Task: estimate the rev-vdW-DF2 result for Co_5 on hydroxylated m-HfO₂(1̄11) (2.3 terminal and 2.3 bridging OH groups per nm²) (most stable configuration found, no reaction with the surface) (remark: the same calculation in r2SCAN+rVV10 missed its lab check).
Answer: binding energy per atom against isolated adatoms (positive if bound) 0.84 eV, energy to detach one atom as an isolated adatom 1.19 eV, energy per atom relative to the bulk metal 1.92 eV and binding energy per atom against free atoms (positive if bound) 3.25 eV

Task: estimate the rev-vdW-DF2 result for a 4-atom bismuth cluster adsorbed on the hydrogen-passivated 4H-SiC(0001) surface (one H per outermost Si) (most stable configuration found, no reaction with the surface) (remark: the same calculation in r2SCAN+rVV10 missed its lab check; rests on an intact structure that is metastable against reacting with the surface).
Answer: binding energy per atom against isolated adatoms (positive if bound) 2.18 eV and energy to detach one atom as an isolated adatom 3.61 eV

Q: What does r2SCAN+rVV10 give for Mn_2 on β-Si₃N₄(101̄0) (4.5 NH₂ nm⁻² and 4.5 NH nm⁻²) (most stable configuration found, no reaction with the surface) (remark: this method missed its lab check)?
A: The binding energy per atom against isolated adatoms (positive if bound) is 0.34 eV, the energy to detach one atom as an isolated adatom is 0.69 eV and the binding energy per atom against free atoms (positive if bound) is 1.00 eV.

Task: estimate the r2SCAN+rVV10 result for a supported indium cluster of 2 atoms on uncovered CoSi₂(111) (Si-Co-Si trilayer-terminated) (most stable configuration found, no reaction with the surface) (remark: this method missed its lab check).
Answer: binding energy per atom against isolated adatoms (positive if bound) -0.10 eV, energy to detach one atom as an isolated adatom -0.21 eV and binding energy per atom against free atoms (positive if bound) 3.36 eV

Q: What does rev-vdW-DF2 give for Mn_3 on α-cristobalite SiO₂(101) with 4.9 F/nm² (most stable configuration found, no reaction with the surface) (remark: the same calculation in r2SCAN+rVV10 missed its lab check)?
A: The binding energy per atom against isolated adatoms (positive if bound) is 0.91 eV and the binding energy per atom against free atoms (positive if bound) is 1.04 eV.

Q: What does PBEsol give for Pt(111)-supported Sb5 cluster (most stable configuration found, no reaction with the surface) (remark: the same calculation in r2SCAN+rVV10 missed its lab check; a larger cell may hold a lower, longer shape)?
A: The binding energy per atom against isolated adatoms (positive if bound) is -0.43 eV, the energy to detach one atom as an isolated adatom is -0.63 eV, the binding energy per atom against free atoms (positive if bound) is 4.71 eV and the energy to split into adsorbed clusters of 3 and 2 atoms is -0.83 eV.

Q: What does PBEsol give for a 3-atom Al cluster on monolayer MoTe2 (lowest form found, unreacted with the surface) (remark: the same calculation in r2SCAN+rVV10 missed its lab check)?
A: The binding energy per atom against isolated adatoms (positive if bound) is 0.43 eV, the energy to detach one atom as an isolated adatom is 0.78 eV, the energy per atom relative to the bulk metal is 1.81 eV and the binding energy per atom against free atoms (positive if bound) is 2.00 eV.

Q: What does rev-vdW-DF2 give for the GaN(101̄0)-supported Co_4 cluster (bare support) (most stable configuration found, no reaction with the surface) (remark: the same calculation in r2SCAN+rVV10 missed its lab check; the intact adatom is only metastable; the flat form isn't level)?
A: The binding energy per atom against isolated adatoms (positive if bound) is 0.87 eV and the energy to detach one atom as an isolated adatom is 0.94 eV.

Q: What does RPBE give for the RuAl(110)-supported Ti_5 cluster (bare support) (most stable configuration found, no reaction with the surface) (remark: the same calculation in r2SCAN+rVV10 missed its lab check)?
A: The binding energy per atom against isolated adatoms (positive if bound) is -0.25 eV, the energy to detach one atom as an isolated adatom is -0.09 eV, the energy per atom relative to the bulk metal is -0.31 eV, the binding energy per atom against free atoms (positive if bound) is 5.12 eV and the energy to split into adsorbed clusters of 3 and 2 atoms is -0.34 eV.

Q: What does r2SCAN+rVV10 give for an adsorbed cobalt cluster of 3 atoms on clean distorted cubic TaN(100) (most stable configuration found, no reaction with the surface) (remark: this method missed its lab check; the intact adatom is only metastable; the slab's magnetism may be an artefact; a soft, vacancy-free slab, unlike the real crystal)?
A: The binding energy per atom against isolated adatoms (positive if bound) is 0.62 eV and the energy to detach one atom as an isolated adatom is 0.91 eV.

Q: What does PBEsol give for an adsorbed Sb4 cluster on the basal plane of monolayer 1T-SnS₂ (most stable configuration found, no reaction with the surface) (remark: the same calculation in r2SCAN+rVV10 missed its lab check; a cluster changed between flat and heaped in this method; the flat form isn't level)?
A: The binding energy per atom against isolated adatoms (positive if bound) is 1.13 eV, the energy to detach one atom as an isolated adatom is 1.78 eV, the binding energy per atom against free atoms (positive if bound) is 2.68 eV and the energy to split into adsorbed clusters of 2 and 2 atoms is 2.51 eV.

Task: estimate the r2SCAN+rVV10 result for the Ni_5 cluster on the clean wurtzite ZnO(101̄0) surface (most stable configuration found, no reaction with the surface) (remark: this method missed its lab check; the intact adatom is only metastable).
Answer: binding energy per atom against isolated adatoms (positive if bound) 0.85 eV